rhombohedral tin selenide Sn₂Se₃ (space group R3̄m)
functional: LDA
calculated E_gap: 0.00 eV

orthorhombic Pb₅Si₂C (space group Cmm2)
functional: LDA
remark: doubtful: it includes the strain energy of another functional's geometry
formation enthalpy: 0.52 eV per atom

monoclinic yttrium scandium indium nitride Y₃Sc₂InN₆ (space group C2/m), +2.4% uniaxial strain along [010]
functional: r2SCAN
calculated direct band gap: 1.065 eV

tetragonal intermetallic TaNb₂Mo₅ (space group I4/mmm)
functional: PBEsol
atomic volume: 16.1 A^3/atom

trigonal SiC (space group P3m1), +1.5% biaxial strain in the (11-20) plane
functional: HSE06
perpendicular strain ε⊥ along the (112̄0) normal: -0.424 %

beta-Ag₂CdI₄ (space group I4̄2m), -1.2% biaxial strain in the (100) plane
functional: r2SCAN
atomic volume: 38.2 A^3/atom

monoclinic intermetallic TaVIr₁₀ (space group C2/m)
functional: r2SCAN
mean bond length at the V site for 12-fold coordination: 2.700 Å
mean bond length at the Ta site for 12-fold coordination: 2.723 Å

tetragonal Cu₂SnSiS₄ (space group I4̄2m)
functional: r2SCAN
density: 4.174 g/cm3
mean nearest-neighbour (NN) spacing: 2.271 Å
cell length a: 5.922 Å
average Sn-site bond length (4 nearest neighbors): 2.810 Å

cubic intermetallic Ti₆PdCd (space group Pm3̄)
functional: PET-MAD-S 1.6 (machine-learned potential)
remark: without LO-TO splitting
highest optical phonon frequency at Γ: 273 cm^-1

monoclinic Fr₃At₂IBr₃Cl₃ (space group Cm)
functional: r2SCAN+D3(BJ)-ATM
remark: doubtful: it includes the strain energy of another functional's geometry
formation enthalpy: -1.40 eV per atom

AgAlS2 (space group P-4m2)
functional: HSE06
formation enthalpy: -0.86 eV per atom

tetragonal intermetallic WIr₄Al₅ (space group P4/mmm)
functional: r2SCAN+rVV10
remark: doubtful: it includes the strain energy of another functional's geometry
formation enthalpy: -0.80 eV per atom

tetragonal intermetallic Ir₄Ni₂AlIn₅ (space group I4/mmm)
functional: HSEsol
atomic volume: 15.2 A^3/atom

orthorhombic yttrium scandium silver sulfide YScAg₂S₄ (space group Cmm2)
functional: r2SCAN+rVV10
electron effective mass: 1.08 m_0

zircon-type BTaO₄
functional: PBEsol
G_VRH: 165.4 GPa
VRH-averaged elastic modulus E: 417.6 GPa
C11: 590.6 GPa
C12: 42.88 GPa
C13: 187.5 GPa

orthorhombic intermetallic FeMg₂ (space group Cmcm)
functional: rMS-RPBEl
density of states within about 0.2 eV of the Fermi energy: 0.490 states/eV per atom
spin polarisation of the electronic states near the Fermi level: -35.18 %
largest on-site spin moment: 2.649 Bohr magnetons

tetragonal potassium sodium zinc fluoride K₂NaZnF₆ (space group I4/m)
functional: PBEsol
remark: doubtful: the average over energy may be far from the value at the Fermi level itself, and can even change the other way
density of states within about 0.2 eV of the Fermi energy: 0.862 states/eV per atom

Ga6AsP3Sb2 (space group P1)
functional: PBEsol
formation enthalpy: -0.26 eV per atom

rhombohedral Al₄P₃Sb (space group R3m)
functional: HSE12s+SOC
calculated E_gap: 0.39 eV

orthorhombic intermetallic Mg₃TaNb₂Pt₆ (space group Cmmm)
functional: r2SCAN
density of states within about 0.4 eV of the Fermi energy: 0.384 states/eV per atom
frequency of the highest optical mode at Γ in the computed cell: 323.9 cm^-1
ΔH_mix relative to MgTaPt₂ (P4/mmm) and MgNbPt₂ (P4/mmm): -1.511 meV per atom

tetragonal gallium telluride Ga₂Te₅ (space group I4/m), +2.25% uniaxial strain along [100]
functional: r2SCAN
remark: without LO-TO splitting
highest optical phonon frequency at Γ: 233 cm^-1

orthorhombic intermetallic NbNi₂ (space group Immm)
functional: HSE06
density of states within about 0.2 eV of the Fermi energy: 0.447 states/eV per atom
mean magnitude of the group velocity on the Fermi surface: 5.990 10⁵ m/s

Ca3AlO4F (space group I4/mcm)
functional: PBEsol
electron effective mass: 0.44 m_0

palmierite-type Ba₃Nb₂O₈ (space group R3̄m), -3% biaxial strain in the (10-10) plane
functional: r2SCAN+rVV10
energy difference ΔE with respect to the unstrained lattice: 15.78 meV per atom
average in-plane stress (σxx + σyy)/2 (tensile > 0): -5.025 GPa

tetragonal barium lithium selenide BaLi₂Se₂ (space group I4/mmm)
functional: PET-OMAD-S (machine-learned potential)
G_VRH: 23.24 GPa
VRH-averaged elastic modulus E: 58.00 GPa
C11: 80.86 GPa
C12: 12.29 GPa
C13: 22.33 GPa
C33: 69.37 GPa

orthorhombic intermetallic Ag₂Au (space group Immm)
functional: HSE06
density of states within about 0.2 eV of the Fermi energy: 0.235 states/eV per atom
mean magnitude of the group velocity on the Fermi surface: 12.80 10⁵ m/s

hexagonal copper fluoride CuF₃ (space group P6₃22), -2% biaxial strain in the (10-10) plane
functional: PBEsol+DMFT
long-time d-shell moment in the paramagnet (maximum over sites): 1.785 Bohr magnetons
largest instantaneous d-electron local moment: 1.835 Bohr magnetons

monoclinic BeZn₂CdSeTe₃ (space group Pm), at 8 GPa
functional: HLE16
mean clamped-ion dielectric constant: 6.115
n∞ (orientational average): 2.473

orthorhombic intermetallic HfTiNb₈ (space group Cmmm), +3% biaxial strain in the (010) plane
functional: HSE03
calculated E_gap: 0.00 eV

Sr2AuAs (space group R3m)
functional: MACE-MPA-0 (machine-learned potential)
G_VRH: 12.54 GPa
VRH-averaged elastic modulus E: 33.48 GPa
energy relative to the Fm3̄m phase: 64.80 meV per atom
Hill-averaged Poisson ratio: 0.335
polycrystalline P-wave velocity: 3.002 km/s
shear sound speed (polycrystalline): 1.495 km/s

tetragonal Ti₂Pt₂NiCuAl₂ (space group P4̄m2), at 10 GPa
functional: r2SCAN
lowest optical phonon frequency at Γ (imaginary shown as negative): 43.31 cm^-1

orthorhombic zinc zirconium oxide Zn₂ZrO₄ (space group Pbam)
functional: DSH
calculated direct band gap: 5.575 eV